First-principles data

compound  symmetry  system  functional  remark  result  experimental value
Ta₂SSe₃  P3m1, #156  As_Se (site 3 of 3), 1 of 12 replaced  PET-MAD-S 1.6 (machine-learned potential)  doubtful: it includes the strain energy of another functional's geometry  substitution energy 1.63 eV  -
Ti₂InN₃  P3̄m1, #164  -  GGA-PBEsol  -  unit-cell parameter a 3.068 Å; cell parameter along the c axis 7.663 Å  -
InAlN₂  R3m, #160  (112̄0) slab, slab thickness = 5.0 Å  HSE06@PBE  -  ionization potential 5.69 eV  -
fluorite-type CoSi₂  -  (110) slab, slab thickness = 3.8 Å  GGA-PBEsol  -  specific surface energy 1.89 J m⁻²  -
CV₂  P3̄m1, #164  v_C⁰, vanadium-rich, 27 atoms/cell  rev-vdW-DF2  doubtful: it includes the strain energy of another functional's geometry  ΔE_f 0.98 eV  -
Zr2Pt2SeS7  -  sheet  HSE06@PBE  doubtful  ionization potential 6.67 eV  -
B1 LiCl  -  Mg_Li, 1 of 16 replaced  GGA-PBE  doubtful: it includes the strain energy of another functional's geometry  substitution energy 3.18 eV  -
ZnSiN₂  P3m1, #156  Ge_N (next to 3 Si and 1 Zn), 1 of 18 replaced  GGA-PBE  -  substitution energy 3.76 eV  -
HgMg3Zn2S4Se2  Cm  -  GGA-PBE  -  cell volume per atom 23.8 A^3/atom  -
TiSiC₂  P3m1, #156  (112̄0) slab, slab thickness = 6.5 Å  GGA-PBE  doubtful: it includes the strain energy of another functional's geometry  specific surface energy 1.95 J m⁻²  -
La₂BiO₂  I4/mmm, #139  -  GGA-PBEsol  -  DOS near E_F (about ±0.4 eV) 0.170 states/eV per atom  -
VNbC₂  P4/mmm, #123  -  GGA-PBEsol  doubtful: it includes the strain energy of another functional's geometry  heat of formation -0.49 eV atom⁻¹  -
Zr₃Si₃N₈  R3, #146  Nᵢ⁰, simulation box of 28 atoms  r²SCAN  -  theoretical largest eigenvalue gap in the neighborhood of the Fermi level 2.840 eV; theoretical electronic gap between occupied and empty levels 0.000 eV  -
zircon-type HfSiO₄  -  -  GGA-PBE  -  unit-cell parameter a 6.621 Å; cell parameter along the c axis 6.006 Å; crystallographic density D_x 6.826 g cm⁻³; average nearest-neighbor distance 1.720 Å; average nearest-neighbor distance around Si (CN = 4) 1.639 Å  a = 6.58, c = 5.98 Å (hafnon, zircon type, X-ray diffraction), density = 7 g/cm³ (hafnon, zircon type)
Hf₂S  P6₃/mmc, #194  (101̄0) slab, slab thickness = 5.8 Å  GGA-PBEsol  -  workfunction 4.02 eV  -
Pd₂Si  I4/mmm, #139  Au_Pd, +1.5% biaxial strain in the (001) plane, 1/16 doping  PET-MAD-S 1.6 (machine-learned potential)  -  substitution energy 1.23 eV  -